DFT results

DFT (PBEsol) gives a (001) surface slab of CrIr2 (t_film ≈ 8 Å, surface ∥ parent {0001}_hex, Au replacing the outermost Ir) (remark: doubtful) a mean density of states in a window of roughly ±0.2 eV centred on EF of 0.947 states/eV per atom, an electron spin polarization in an energy window around EF of 6.03 % and a highest spin magnetic moment among all atomic sites of 2.182 μB.